We ran r2SCAN on LuMg2 [Fd-3m] and found that its phonon-limited resistivity at 300 K along the most conductive direction (r2SCAN) is 18.20 μΩ-cm.